Calculated properties

## hexagonal Zr<sub>3</sub>Ir<sub>2</sub>Au<sub>3</sub> in P-62m, hexagonal
r2SCAN results
450 nm reflectance: 50 %
550 nm reflectance: 46 %
633 nm reflectance: 51 %
650 nm reflectance: 53 %

## tetragonal PtTl<sub>2</sub> in I4/mcm, tetragonal
r2SCAN results
450 nm reflectance: 60 %
550 nm reflectance: 63 %
633 nm reflectance: 69 %
650 nm reflectance: 69 %

## orthorhombic Nb in Fddd, orthorhombic
r2SCAN results
electric field gradient V<sub>zz</sub> at Nb: -4.63 ×10²¹ V/m²
EFG asymmetry parameter η at the Nb site: 0.93
abs(C<sub>Q</sub>) for Nb: 35.8 MHz
max. NQR freq. (Nb): 5.53 MHz

## rhombohedral NaInCl<sub>3</sub> in R3, rhombohedral
r²SCAN+rVV10 results
ΔE(VB1–VB2): 1.67 eV

## antifluorite Rb<sub>2</sub>Te
r²SCAN+rVV10 results
ΔE(VB1–VB2): 0.00 eV

## CaGaP in Pnma
r2SCAN results
mean net atomic charge of Ca from Bader analysis: 1.44 e
mean net atomic charge of Ga from Bader analysis: 0.12 e
mean net atomic charge of P from Bader analysis: -1.56 e

## Mg3Ga8 in C2/m
r2SCAN results
Fermi-level density of states: 0.33 per eV per atom

## tetragonal Ti<sub>5</sub>Si<sub>4</sub> in P4<sub>1</sub>2<sub>1</sub>2, tetragonal
r2SCAN results
volume per atom: 15.1 Å^3/atom

## DyRh2Ge2 in I4/mmm
r2SCAN results
ΔH<sub>f</sub>: -0.96 eV/atom

## cubic Ti<sub>7</sub>GaN<sub>2</sub> in Fm-3m, cubic
r2SCAN results
electric field gradient V<sub>zz</sub> at Ga: 0.00 ×10²¹ V/m²
electric field gradient V<sub>zz</sub> at N: 0.00 ×10²¹ V/m²

## orthorhombic La<sub>3</sub>Al<sub>3</sub>Sn<sub>2</sub> in Cmcm, orthorhombic
r2SCAN results
5d-projected electron count per La site in the occupied bands: 2.2
normalized first moment of the occupied La 5d projected density of states about E<sub>F</sub>: -1.74 eV
4f-projected electron count per La site in the occupied bands: 0.1
normalized first moment of the occupied La 4f projected density of states about E<sub>F</sub>: -1.56 eV
3p-projected electron count per Al site in the occupied bands: 2.1
normalized first moment of the occupied Al 3p projected density of states about E<sub>F</sub>: -2.37 eV

## tetragonal La<sub>2</sub>RhIrB<sub>2</sub>N<sub>2</sub> in P-4m2, tetragonal
r2SCAN results
absorptive part ε<sub>2</sub> of the interband dielectric function averaged from 800 to 2500 nm: 5.7

## trigonal AgSbF<sub>6</sub> in P-31c, trigonal
r²SCAN shifted to the HSE06 gap results
direct absorption onset at α = 1 μm⁻¹: 4.12 eV
calculated offset of the absorption onset above the band gap: 0.33 eV
direct absorption onset at α = 10 μm⁻¹: 5.24 eV
α<sub>dir</sub>(589 nm): 0.00 per μm
ideal solar cell efficiency η (thickness L = 0.5 μm, direct absorption): 0.0 %

## tetragonal Cs<sub>2</sub>VCl<sub>4</sub> in I4/mmm, tetragonal
r²SCAN+U+rVV10 results
ΔE<sub>hull</sub>: 23 meV atom⁻¹
density: 3.57 g/cm3

## SrAu2SiS4 in I222
r²SCAN+rVV10 results
G-modulus: 11.8 GPa
elastic modulus: 32.0 GPa
Poisson's ratio ν: 0.36
density: 5.75 g/cm3
K: 34.1 GPa
universal anisotropy index (5G_V/G<sub>R</sub> + K<sub>V</sub>/K<sub>R</sub> − 6): 2.1

## hexagonal HfZrPt<sub>6</sub> in P6<sub>3</sub>/mmc, hexagonal
r2SCAN results
5d-projected electron count per Hf site in the occupied bands: 2.9
normalized first moment of the occupied Hf 5d projected density of states about E<sub>F</sub>: -3.88 eV
4d-projected electron count per Zr site in the occupied bands: 2.9
normalized first moment of the occupied Zr 4d projected density of states about E<sub>F</sub>: -4.10 eV
5d-projected electron count per Pt site in the occupied bands: 9.0
normalized first moment of the occupied Pt 5d projected density of states about E<sub>F</sub>: -3.85 eV